K2NiF4-type ZrBa2O4, -1% uniaxial strain along [100]
functional: DD-RSH-CAM
calculated electronic band gap: 5.86 eV